amorphous SiO2 with 4.1 OH groups/nm², O atom (in a molecule with no bond to the surface; bonded to H and O; donating an H bond to O; one of 2 alike) of intact adsorbed H2O2, coverage 0.69 × 10¹⁴ cm⁻² by r²SCAN ΔSCF on r²SCAN+rVV10 geometries (remark: its lab check passed, but had no case like this; one small patch, and a learned potential made the glass; the surface is metastable, as it has a lower form; less sure, as electrons probably drifted into a level that the hole pulls down) -> O 1s core-level binding energy (CLBE, from the surface's pre-adsorption vacuum level, aligned to one measured peak) 540.03 eV, XPS chemical shift of O 1s from the substrate component 1.83 eV, core-hole screening contribution to the O 1s BE shift relative to the substrate signal 0.60 eV